First-principles data

formula	space group	system	theory	remark	result
gaseous Cr(C2H4)(CO)5	-	name: pentacarbonyl(ethylene)chromium	ωB97M-V//ωB97X-D3(BJ)	not checked against measurements; the double hybrid and the other functionals disagree	vertical IE 7.63 eV
bare AlN(10-10)	-	ordered monolayer of the sulfonic acid C8H18O3S (R-SO3H → RSO3* + H*, R = octyl, H* on a surface anion), 3.24 molecules per nm², 1 per cell	BEEF-vdW on rev-vdW-DF2 geometries	not checked against measurements	energy of reaction per attached molecule starting from the unfunctionalised substrate and the gas (negative if downhill) -5.26 eV
zinc-blende GaAs	F-43m, cubic	B-As pair (BGa–AsGa), net charge 0 e	r²SCAN	such values missed their lab check; one k-point can split like atoms by about 0.3 eV	initial-state As 3d core-level shift ΔEB with respect to the perfect crystal for the atom at 4.6 Å from the defect centre -0.14 eV
Y(i-C3H7)Cl2(g) + e⁻ → YCl2⁻(g) + i-C3H7(g)	-	-	PBE0-D3(BJ)//ωB97X-D3(BJ)	not checked against measurements	thermodynamic threshold energy at 0 K 1.14 eV
cubic Sc2O3	Ia-3, cubic	H-Zr pair (H_i–Zr_Sc), charge 0, on the Sc site with 6 O at 2.08 to 2.16 Å, atom: Sc with 6 O at 2.07 to 2.22 Å and 1 H at 2.11 Å, 2.1 Å from the defect	r²SCAN ΔSCF	such values missed their lab check, which had only other elements	ΔEB(Sc 2p) relative to the same site in the perfect lattice -0.06 eV; Sc 2p core-level shift with respect to the site-averaged pristine bulk value -0.09 eV; initial-state contribution to the Sc 2p core-level shift relative to the same site in the perfect crystal 0.11 eV; final-state term of the Sc 2p CLS (referenced to the equivalent site in the defect-free bulk) -0.17 eV
amorphous InGaZnO_x (In/Ga/Zn molar ratio 1/2/1)	-	Zn atom (neighbours O at 1.92, 1.95 and 2.02 Å; H at 1.80 and 1.89 Å; nearest metal Ga at 3.11 Å; 1.79 Å from the defect) at an O vacancy holding two H (charge 0; as two H on metals; the missing O was bonded to 1 In, 1 Ga and 1 Zn; nearest metals Zn at 1.8 Å, Ga at 2.1 Å, In at 2.6 Å, Ga at 3.1 Å and Ga at 3.2 Å)	r²SCAN ΔSCF	not checked against measurements; a learned potential made the glass	Zn 2p core-level binding energy shift relative to the Zn average in the defect-free film -0.06 eV
hydroxylated (-111) face of monoclinic-phase ZrO2 bearing 4.5 bridging OH groups per square nanometer	-	C atom (bonded to 3 H and O; one of 3 alike) of intact adsorbed Si(nPr)(OMe)3, adsorbed at a surface density of 0.75 × 10¹⁴ per cm²	PBEsol ΔSCF on r²SCAN+rVV10 geometries	its lab check passed, but had no case like this; a bond of the surface opens	C 1s core-level binding energy (CLBE, from the surface's pre-adsorption vacuum level, aligned to one measured peak) 291.58 eV
aqueous hydrolysis by water of the Ge-O bond in the germanium silicate cluster model GeF3-OSi(OH)3	-	extra explicit H2O: 3, medium: pure water, mechanism: associative	ωB97M-V/SMD//B3LYP-D4	this method missed its lab check	Int3 adduct free energy vs. free reactants (25 °C) -38.4 kJ mol⁻¹; ΔG(INT4) vs. separated reactants (adduct, 25 °C) -16.0 kJ mol⁻¹; ΔG_TS5 vs. separate reactants (Ge-O breaking, H transfer, 25 °C) -7.7 kJ mol⁻¹; ΔGPC relative to isolated reactants (T = 25 °C) -38.0 kJ mol⁻¹
reaction Al(CH3CH(CH2)CH3)2(Cp)* → Al(CH3CH(CH2)CH3)2* + (Cp)* on Al/Cu-terminated η2-CuAl(001) (axes b < c < a)	-	-	rev-vdW-DF2	this method missed its lab check; an adsorbate's ring lies on the surface, and has nearly left its metal	barrier height from the adsorbed reactant to the transition state 0.29 eV
reaction SiH3CH3* → CH3* + SiH3* on Si-terminated PtSi(011) (axes b < a < c) precovered with 5.1 F per nm²	-	periodic surface cell of 1.58 square nanometres	r²SCAN+rVV10//rev-vdW-DF2	the same calculation in rev-vdW-DF2 missed its lab check on clean surfaces' barriers; it may split as it lands	barrier height from the adsorbed reactant to the transition state 2.27 eV
missing As atom near the Al2O3/GaAs(001) interface, As-terminated on the GaAs side	-	6.5 Å into the GaAs from interface 1, the upper As-terminated (001) face of GaAs against Al2O3, at a site bonded to 4 Ga	r²SCAN	one site in one model; the same calculation in HSE06 missed its lab check	effective Hubbard correlation energy U of the defect at charge +2 -0.37 eV; effective Hubbard correlation energy U of the defect at charge +1 1.02 eV
amorphous InGaZnO_x (In/Ga/Zn molar ratio 3/1/1)	-	Zn atom (neighbours O at 1.93, 2.02 and 2.06 Å; H at 1.63 Å; nearest metal Zn at 3.20 Å; 1.63 Å from the defect) at an O vacancy holding one H (charge -1; as H on metal; the missing O was bonded to 2 In and 2 Zn; nearest metals Zn at 1.7 Å, In at 1.9 Å, Zn at 2.2 Å, In at 2.4 Å and Zn at 3.3 Å)	LAK on r²SCAN geometries	such values missed their lab check; a learned potential made the glass; it may ionize in a larger cell; metals trap two of the electrons, and in HSE06 such forms are almost never as stable as charge +1	⁶⁷Zn C_Q -20.2 MHz; asymmetry parameter η of the electric field gradient tensor 0.36
the gas-phase dissociation ZnH(NHtBu) → ZnH + NHtBu	-	-	CCSD(T)//ωB97X-D3(BJ)	not checked against measurements	bond cleavage energy at 0 K 3.61 eV
amorphous ternary oxide containing indium and gallium in a mole ratio of 2 to 1	-	O atom (bonded to 1 In and 3 Ga; 2.90 Å from the defect) at an O vacancy holding one H (charge +1; as H on metal; the missing O was bonded to 2 In and 2 Ga; nearest metals Ga at 1.8 Å, In at 2.2 Å, Ga at 2.3 Å, In at 2.4 Å and Ga at 3.4 Å)	r²SCAN	such values missed their lab check; a learned potential made the glass; the structure isn't a minimum in HSE06	oxygen-17 quadrupolar coupling C_Q 5.06 MHz; asymmetry parameter η of the electric field gradient tensor 0.17
Si4O5N2 with an amorphous structure	-	reaction Si-N + HBr → Si-Br + H-N of one molecule with one Si-N bond, one scissile bond of 1.62 Å selected for a low-lying transition state, with 4 N around the target Si and 2 Si around the leaving N, whose other bond is at 142° to it	PBE0-D3(BJ) on r²SCAN+rVV10 geometries	the same calculation in r2SCAN+rVV10 missed its lab check on reaction energies; a learned potential made the glass; the attacked bond doesn't fully break	E(product) − E(empty glass) − E(free molecule) -0.87 eV
Al0.75Sc0.25N with dual cation substitution by Mg (8.33%) and Hf (8.33%) in the layered-hexagonal (h-BN-type) phase, layers held planar	-	zero external stress, random alloy modelled by one Al28Sc12Hf4Mg4N48 SQS	r²SCAN+rVV10	not checked against measurements	a 3.455 Å; c-axis length 4.322 Å
the reaction Si(CH3)3(OCH(CH2N(CH3)2)(CH3))* → dmap* + Si(CH3)3* on Cu(111)	-	dmap: 1-dimethylamino-2-propoxide	r²SCAN+rVV10//rev-vdW-DF2	not checked against measurements	ΔrE for separately adsorbed species 0.01 eV
single interstitial Ge atom in a-Ni50Ta50	-	atom relaxed after insertion at the largest voids, unweighted mean over sites	RPBE on r²SCAN geometries	the same calculation in r2SCAN missed its lab check; a learned potential made the glass; single hops understate the barrier to diffusion	smallest single-jump activation barrier 1.10 eV
dissociation of adsorbed H2 into 2 H adatoms on Ir(111) at a Cp coverage of 2.5 nm⁻²	-	periodic surface cell of 1.61 square nanometres	rev-vdW-DF2	this method missed its lab check on clean surfaces' barriers; the saddle is mainly another motion than the bond's breaking; the clean surface's cell may differ in width; the clean surface's value is doubtful	transition-state energy relative to that on the clean surface, both referenced to the gas phase 0.09 eV
the aqueous cleavage of the Ge-Ge bond of GeH2(GeH3)-GeH3 (a cluster model of germanium) by HF	-	2 further explicit waters, etchant at 1 mol/L, direct path with no adduct	r²SCAN-D4/SMD//B3LYP-D4	this method missed its lab check	ΔG of the reactant complex vs. separated reactants (25 °C) 25.4 kJ mol⁻¹; Gibbs free energy of the transition state (Ge–F formation, Ge–Ge cleavage and 3 H transfers) relative to the separated reactants at 25 °C 164.3 kJ mol⁻¹; ΔGPC relative to isolated reactants (T = 25 °C) 37.2 kJ mol⁻¹
clean InN(0001)-2×2 with In adatoms	-	neutral Zn atom on In's site, 1.30 nm² cell	rev-vdW-DF2//r²SCAN+rVV10	r2SCAN+rVV10 missed its lab check; its electronic state is in doubt; the polar slab has an unscreened field; the reference's carrier lies at the surface, so it depends on that one's depth	energy change on moving the solute from the fifth atomic layer to a threefold top-layer site (negative if favourable) -0.78 eV; energy change on moving the solute from the fifth to the third atomic layer (negative if favourable) -0.25 eV
charge-compensated Ca-doped tetragonal Hf0.5Zr0.5O2 (P42/nmc) with Ca on 6.25% of cation sites and vacancies on 3.12% of O sites	-	-2% biaxial strain relative to the polar phase's (001) plane, lowest-energy orientation for this phase, one Hf15Zr15Ca2O62 SQS cell	HSE06 on r²SCAN+rVV10 geometries	the same calculation in r2SCAN+rVV10 missed its lab check; the tetragonal cell is distorted, and is tetragonal only on average	relative energy (polar Pca2_1 film = 0) -23.0 meV per formula unit
o-HfO2	Pca21, orthorhombic	H-La pair (H_i–La_Hf), charge -1, spin 1/2, about C1 symmetry, nucleus: O with 1 H at 1.61 Å, 2 Hf at 2.03 to 2.09 Å and 1 La at 2.26 Å, 1.61 Å from the atom with the most spin	PBEsol on HSE06 geometries	this charge is never the stable one; the electron may be partly the host's own	Fermi contact hyperfine coupling a_iso of ¹⁷O -74.2 MHz; ¹⁷O anisotropic hfi parameter (A∥ − a)/2 -37.2 MHz; ¹⁷O CQ -3.76 MHz; integrated spin magnetization in the atom's Voronoi volume 0.231 electrons
α-cristobalite SiO2(101) with a single-silanol surface concentration of 4.9 × 10¹⁴ cm⁻²	-	reaction O-Zr(NEtMe)3* → O-ZrH(NEtMe)2* + MeN=CHMe (β-hydride elimination; following O-H* + Zr(NEtMe)4 → O-Zr(NEtMe)3* + HNEtMe; the grafted Zr is bonded to one O and one OH of the surface), computational cell spanning 1.63 nm^2	rev-vdW-DF2//r²SCAN+rVV10	not checked against measurements	energy barrier 1.48 eV; activation barrier for the reverse reaction, starting from the adsorbed products 0.25 eV; overall ΔE‡ including the desorption step (greatest rise from any state to any that follows it) 2.24 eV
I-covered Pt(111) surface at θ = 0.25 ML	-	-	GGA-PBEsol	the added element's arrangement is assumed	vacuum work function 4.40 eV
oxidative addition RhCl3(g) + CH3CH2I(g) → Rh(C2H5)Cl3I(g)	-	-	ωB97M-V//ωB97X-D3(BJ)	-	Eckart tunneling coefficient at the highest-lying TS of the triplet channel at 100 °C 1.1; Eckart tunneling coefficient at the highest-lying TS of the triplet channel at 200 °C 1; Eckart tunneling coefficient at the highest-lying TS of the triplet channel at 300 °C 1; Eckart tunneling coefficient at the highest-lying TS of the triplet channel at 400 °C 1
Mo(NH3)(CO)5* → Mo(CO)5* + NH3* on the Mo/N-terminated β-Mo2N(001) surface	-	-	harmonic transition-state theory on r²SCAN+rVV10//rev-vdW-DF2	the same calculation in rev-vdW-DF2 missed its lab check on barriers; only an estimate, as no saddle converged; further bonds break past the saddle	log10 of the forward rate constant in s⁻¹ at 200 °C 2.3; log10 of the forward rate constant in s⁻¹ at 300 °C 4.3; log10 of the forward rate constant in s⁻¹ at 400 °C 5.7
Hf-O bond breaking by HF(aq) plus H3O⁺(aq) in HfO2 modeled as a Hf(OH)F2-OHf(OH)3 cluster	-	alternative to the lowest reaction path found, bond from metal to entering group formed first, 3 extra explicit waters, c(etchant) = 1 mol/L, etchant fragments already together	PBE0-D3(BJ)/SMD//B3LYP-D4	this method missed its lab check; a structure keeps a stray imaginary mode; the metal has fewer neighbors than in many solids, so may react far more easily than its film; the metal may hold too few waters; ωB97M-V's barriers on metals are below measured ones; forms with a further bridge, which can be much lower, were left out	free energy of activation ΔG_act (25 °C, max. rise from reactants or any prior minimum) 65.0 kJ mol⁻¹
amorphous InGaZnO4 (cooled at 270 K/ps)	-	O atom (neighbours Zn at 2.01 Å (which has 4 O), Zn at 2.05 Å (4 O), Zn at 2.05 Å (4 O), In at 2.19 Å (6 O)), defect-free, quenched sample 5, 1 eV broadening, energy scale calibrated to ZnO's measured peak	LAK with a full core hole on r²SCAN geometries	such values missed their lab check; a learned potential made the glass	O K-edge onset energy (σ = 0.25 Mb) 531.36 eV; centre of gravity of the oxygen K-edge X-ray absorption spectrum over 528–548 eV 538.35 eV; energy of the 1st of 4 peaks in the oxygen K-edge X-ray absorption spectrum 534.0 eV; O K-edge absorption peak energy (2nd of 4 peaks) 536.1 eV; energy position of peak 3 of 4 in the O K-edge absorption spectrum 541.7 eV; O K-edge XANES peak energy (peak 4 of 4) 544.6 eV
adsorbed Si2H6 on the Si-terminated (10-12) surface of TaSi2 at a preadsorbed Si coverage of 11.8 atoms nm⁻²	-	periodic surface cell of 1.53 square nanometres	r²SCAN+rVV10//rev-vdW-DF2	the same calculation in rev-vdW-DF2 missed its lab check on clean surfaces	E_ads (negative if bound) -0.46 eV
intermediate in the aqueous cleavage of the Ga-O bond of Ga(OH)2(H2O)-OIn(OH)2(H2O) (a cluster model of an oxide of In, Ga, Zn or Sn, such as IGZO or ITO) by oxalic acid	-	3 further explicit waters, etchant at 1 mol/L, a path on which the metal first binds the new group; at this point: with the bond whole and a new group other than water on the metal	B3LYP-D4/C-PCM	-	Ga–O_LG distance (LG: leaving group) 1.991 Å
As2Se3 with an amorphous structure	-	reaction As-As + HF → As-F + H-As of one molecule with one As-As bond, reacting bond 2.55 Å long, chosen for a low transition-state energy, attacked atom As bonded to 2 Se and 1 As, leaving atom As bonded to 2 Se and 1 As, angles 101° and 103° to the bond	PBE0-D3(BJ) on r²SCAN+rVV10 geometries	not checked against measurements; a learned potential made the glass	energy of the pre-reaction complex relative to the gas-phase molecule and the bare glass -0.43 eV